formula & system & functional & remark & result \\
\hline
am-InGaZnO₄ & O atom (bonded to 2 In and 1 Zn; to 3 In and 1 Zn without the defect; 1.89 Å from the defect) at interstitial H (charge +1; as a hydroxyl; nearest metals Zn at 2.5 Å, Zn at 2.5 Å, In at 2.6 Å, In at 2.8 Å and In at 3.1 Å) & LAK on r²SCAN geometries & such values missed their lab check; a learned potential made the glass; includes a lasting rearrangement of the glass & ¹⁷O quadrupole coupling constant (C_Q) 4.15 MHz \\
amorphous SiO2 with 4.1 OH per nm² & reaction O-H* + SiMe3(OMe) → O-SiMe2(OMe)* + CH4 (first ligand exchange), 1.45 nm² cell & RPBE//r²SCAN+rVV10 & not checked against measurements; one patch of a glass that a learned potential made; the reference surface relaxed to a lower form & binding energy before reaction (negative if bound) 0.14 eV; E(separated products) − E(separated reactants) -1.19 eV; reaction energy for the lowest-energy site found, between separated reactants and separated products -1.39 eV; E_rxn with the gaseous product still adsorbed, relative to the separated reactants -0.97 eV; energy of desorption of the gaseous product -0.22 eV \\